{"compound": "pseudobrookite-type aluminum titanate", "system": "Al 2p core level, reference: aluminium, in space group 225", "method": "DFT (r2SCAN)", "EB referred to the valence-band maximum (VBM) [eV]": 71.85, "ΔBE [eV]": -0.85, "initial-state core-level shift [eV]": -3.08, "final-state contribution to the core-level shift [eV]": 2.23}
{"compound": "hexagonal Sr6GaN5", "space_group": "P63/mcm, no. 193", "system": "Sr 3d5/2 core level", "method": "hybrid DFT (HSE06)", "EB referred to the valence-band maximum (VBM) [eV]": 130.59}
{"compound": "BaSr3Ti4O12", "space_group": "I4mm", "system": "O 1s core level", "method": "hybrid DFT (HSE06)", "EB referred to the valence-band maximum (VBM) [eV]": 526.41}
{"compound": "orthorhombic GeAsSe", "space_group": "Pnna, no. 52", "system": "As 3d5/2 core level", "method": "hybrid DFT (HSE06)", "EB referred to the valence-band maximum (VBM) [eV]": 39.90}
{"compound": "tetragonal lanthanum oxytelluride", "space_group": "I4/mmm, no. 139", "system": "Te 3d core level, reference: NiTe2, in space group 164", "method": "DFT (r2SCAN)", "EB referred to the valence-band maximum (VBM) [eV]": 571.48, "ΔBE [eV]": -1.14, "initial-state core-level shift [eV]": -2.30, "final-state contribution to the core-level shift [eV]": 1.16}
{"compound": "orthorhombic ordered Mg0.25Zn0.75O", "space_group": "Pmn21, no. 31", "system": "Zn 2p core level, reference: zinc, in space group 194", "method": "DFT (r2SCAN)", "EB referred to the valence-band maximum (VBM) [eV]": 1019.72, "ΔBE [eV]": -2.08, "initial-state core-level shift [eV]": -4.23, "final-state contribution to the core-level shift [eV]": 2.14}
{"compound": "scheelite-type strontium tungstate", "system": "O 1s core level", "method": "hybrid DFT (HSE06)", "EB referred to the valence-band maximum (VBM) [eV]": 526.62}
{"compound": "triclinic barium pyrovanadate", "space_group": "P-1, no. 2", "system": "Ba 3d5/2 core level", "method": "hybrid DFT (HSE06)", "EB referred to the valence-band maximum (VBM) [eV]": 772.85}
{"compound": "monoclinic Cu2CdGeSe2S2", "space_group": "C2, no. 5", "system": "Ge 3d5/2 core level", "method": "hybrid DFT (HSE06)", "EB referred to the valence-band maximum (VBM) [eV]": 29.93}
{"compound": "monoclinic ordered In0.125Al0.875N", "space_group": "Cm, no. 8", "system": "N 1s core level", "method": "hybrid DFT (HSE06)", "EB referred to the valence-band maximum (VBM) [eV]": 393.93}
{"compound": "cubic Zr3SnO8", "space_group": "P-43m, no. 215", "system": "O 1s core level", "method": "hybrid DFT (HSE06)", "EB referred to the valence-band maximum (VBM) [eV]": 526.32}
{"compound": "sillenite-type Bi12TiO20", "system": "O 1s core level, reference: IrO2, in space group 136", "method": "DFT (r2SCAN)", "EB referred to the valence-band maximum (VBM) [eV]": 527.99, "ΔBE [eV]": -2.01, "initial-state core-level shift [eV]": -2.84, "final-state contribution to the core-level shift [eV]": 0.83}
{"compound": "γ-Ca2SiO4", "space_group": "Pnma", "system": "Ca 2p core level, reference: calcium, in space group 225", "method": "DFT (r2SCAN)", "EB referred to the valence-band maximum (VBM) [eV]": 344.04, "ΔBE [eV]": -2.16, "initial-state core-level shift [eV]": -5.20, "final-state contribution to the core-level shift [eV]": 3.04}
{"compound": "monoclinic Bi3CuO6", "space_group": "P2/m, no. 10", "system": "Bi 4f7/2 core level", "method": "hybrid DFT (HSE06)", "EB referred to the valence-band maximum (VBM) [eV]": 155.48}
{"compound": "orthorhombic silver metagermanate", "space_group": "P212121, no. 19", "system": "O 1s core level, reference: IrO2, in space group 136", "method": "DFT (r2SCAN)", "EB referred to the valence-band maximum (VBM) [eV]": 529.76, "ΔBE [eV]": -0.24, "initial-state core-level shift [eV]": -1.45, "final-state contribution to the core-level shift [eV]": 1.22}
{"compound": "ilmenite NiTiO3", "space_group": "R-3", "system": "Ti 2p3/2 core level", "method": "hybrid DFT (HSE06)", "EB referred to the valence-band maximum (VBM) [eV]": 455.08}
{"compound": "chalcopyrite silver aluminium sulfide", "system": "Al 2p3/2 core level", "method": "hybrid DFT (HSE06)", "EB referred to the valence-band maximum (VBM) [eV]": 72.86}
{"compound": "monoclinic ordered Hg0.5Cd0.5O", "space_group": "C2/m, no. 12", "system": "O 1s core level", "method": "hybrid DFT (HSE06)", "EB referred to the valence-band maximum (VBM) [eV]": 526.99}
{"compound": "tetragonal strontium bismuth tantalate", "system": "Ta 4f7/2 core level", "method": "hybrid DFT (HSE06)", "EB referred to the valence-band maximum (VBM) [eV]": 22.66}
{"compound": "hexagonal perovskite Ba5Nb4O15", "system": "Ba 3d5/2 core level", "method": "hybrid DFT (HSE06)", "EB referred to the valence-band maximum (VBM) [eV]": 772.82}
{"compound": "orthorhombic zinc germanium nitride", "space_group": "Pna21, no. 33", "system": "N 1s core level", "method": "hybrid DFT (HSE06)", "EB referred to the valence-band maximum (VBM) [eV]": 394.82}
{"compound": "monoclinic ordered CuGaSe1.5S0.5", "space_group": "C2, no. 5", "system": "Se 3d core level, reference: 2H-NbSe2, in space group 194", "method": "DFT (r2SCAN)", "EB referred to the valence-band maximum (VBM) [eV]": 54.52, "ΔBE [eV]": 1.42, "initial-state core-level shift [eV]": 0.83, "final-state contribution to the core-level shift [eV]": 0.59}
{"compound": "C2H3O7PU", "space_group": "P21/c", "system": "O 1s core level, reference: IrO2, in space group 136", "method": "DFT (r2SCAN)", "EB referred to the valence-band maximum (VBM) [eV]": 529.47, "ΔBE [eV]": -0.53, "initial-state core-level shift [eV]": -3.01, "final-state contribution to the core-level shift [eV]": 2.49}
{"compound": "ilmenite-type ZnTiO3", "space_group": "R-3", "system": "Ti 2p core level, reference: titanium, in space group 194", "method": "DFT (r2SCAN)", "EB referred to the valence-band maximum (VBM) [eV]": 454.99, "ΔBE [eV]": 1.19, "initial-state core-level shift [eV]": -0.56, "final-state contribution to the core-level shift [eV]": 1.75}
{"compound": "tetragonal CuGa3P2Se2", "space_group": "P-4m2, no. 115", "system": "Se 3d core level, reference: 2H-NbSe2, in space group 194", "method": "DFT (r2SCAN)", "EB referred to the valence-band maximum (VBM) [eV]": 54.53, "ΔBE [eV]": 1.43, "initial-state core-level shift [eV]": 0.83, "final-state contribution to the core-level shift [eV]": 0.60}
{"compound": "monoclinic CaV3O8", "space_group": "C2/m, no. 12", "system": "Ca 2p3/2 core level", "method": "r2SCAN+U", "EB referred to the valence-band maximum (VBM) [eV]": 347.16}
{"compound": "zinc blende ZnS", "system": "Zn 2p core level, reference: zinc, in space group 194", "method": "DFT (r2SCAN)", "EB referred to the valence-band maximum (VBM) [eV]": 1020.94, "ΔBE [eV]": -0.86, "initial-state core-level shift [eV]": -2.09, "final-state contribution to the core-level shift [eV]": 1.23}
{"compound": "Rh2O3(II)-type aluminum oxide", "system": "Al 2p core level, reference: aluminium, in space group 225", "method": "DFT (r2SCAN)", "EB referred to the valence-band maximum (VBM) [eV]": 72.07, "ΔBE [eV]": -0.63, "initial-state core-level shift [eV]": -3.05, "final-state contribution to the core-level shift [eV]": 2.42}
{"compound": "wurtzite-stannite Cu2CdGeS4", "space_group": "Pmn21", "system": "Ge 3d5/2 core level", "method": "hybrid DFT (HSE06)", "EB referred to the valence-band maximum (VBM) [eV]": 29.98}
{"compound": "monoclinic Sn4(C2O4)(PO4)2", "space_group": "P21/c, no. 14", "system": "P 2p core level, reference: CoP, in space group 62", "method": "DFT (r2SCAN)", "EB referred to the valence-band maximum (VBM) [eV]": 131.93, "ΔBE [eV]": 2.43, "initial-state core-level shift [eV]": 0.00, "final-state contribution to the core-level shift [eV]": 2.43}
{"compound": "monoclinic zirconium molybdate", "space_group": "C2/m, no. 12", "system": "Zr 3d core level, reference: zirconium, in space group 194", "method": "DFT (r2SCAN)", "EB referred to the valence-band maximum (VBM) [eV]": 179.63, "ΔBE [eV]": 0.83, "initial-state core-level shift [eV]": -1.30, "final-state contribution to the core-level shift [eV]": 2.13}
{"compound": "B-Nb2O5", "space_group": "C2/c", "system": "O 1s core level, reference: IrO2, in space group 136", "method": "DFT (r2SCAN)", "EB referred to the valence-band maximum (VBM) [eV]": 527.79, "ΔBE [eV]": -2.21, "initial-state core-level shift [eV]": -3.32, "final-state contribution to the core-level shift [eV]": 1.11}